Computed values

Crystal, Space group, Theory, K0 [GPa]
AcPt3, P63/mmc, r²SCAN, 160